[r2SCAN+rVV10] SiO₂(101) (α-cristobalite, 4.9 single silanols/nm²), band of the Si-O stretch of OH bonded to Si (mixed with the bend of OH bonded to Si; motion of the slab's own bonds; the lower in wavenumber of 2 such; 2 modes per cell) at the reacting site before the step O-MoCl4* + BEt3 → O-MoEtCl3* + BEt2Cl (earlier: MoCl5 binds at O-H and loses Cl as HCl), 1.6 nm² cell (remark: such values missed their lab check in r2SCAN+rVV10): ω_harm (intensity-weighted mean) = 911 cm⁻¹, vibrational wavenumber in the harmonic approximation with hydrogen exchanged for deuterium = 926 cm⁻¹